Calculated properties

When a 2D sheet of W2MoS3Se3 (No. 8) (1 layer) is calculated with HSE06 (remark: doubtful), the ionization potential is 5.70 eV.